{"formula": "vacuum-separated Hf0.5Zr0.5O2 (111) slab containing 5 cation planes and constructed from the nonpolar orthorhombic structure (space group Pbcn)", "case": "orientation given for a 4.9 Å × 5.7 Å × 5.2 Å cell, alternating hafnium and zirconium planes, biaxial strain ε = +3%, bare surfaces", "xc": "PBEsol on r2SCAN+rVV10 geometries", "remark": "not checked against measurements; it may have no barrier to the lower form; only metastable", "surface energy γ (mean of both faces, relative to the equally strained crystal) [J m-2]": 1.28, "energy with respect to strain-free monoclinic bulk (P21/c) [meV per cation]": 616.6, "vacuum-level shift on going from the negatively to the positively polarised face [eV]": -0.08}
{"formula": "m-ZrO2 (110) slab in vacuum (P21/c, 8 cation layers)", "case": "surface loading of 1 NH3 for every 39 Å² of each face", "xc": "LDA on r2SCAN+rVV10 geometries", "remark": "not checked against measurements", "surface energy γ (mean of both faces, relative to the crystal and free NH3 at 0 K) [J m-2]": 0.84, "relative energy (references: bulk monoclinic P21/c and free NH3, 0 K) [meV per cation]": 252.4, "integral adsorption energy per NH3, starting from the uncovered film (negative for exothermic uptake) [eV]": -1.741}
{"formula": "antipolar Pbca HfO2 (100) slab in vacuum (6 cation layers)", "case": "Miller indices referred to a 10.0 × 5.2 × 5.0 Å cell, under -3% biaxial strain, clean surfaces", "xc": "LDA on r2SCAN+rVV10 geometries", "remark": "not checked against measurements; it may have no barrier to the lower form; only metastable", "surface energy γ (mean of both faces, relative to the equally strained crystal) [J m-2]": 2.39, "energy with respect to strain-free monoclinic bulk (P21/c) [meV per cation]": 687.4, "magnitude of the vacuum-level offset between the two faces [eV]": 0.00}